When YScN2 (yttrium scandium nitride) (P4/mmm, no. 123) is calculated with DFT (r2SCAN), the formation energy is -2.0 eV per atom.

Measurements on Co (P63/mmc) find a saturation moment per atom of 1.7 μB (bulk). We ran DFT (PBEsol) on alpha-cobalt and found that its magnetic moment is 1.6 μB per atom.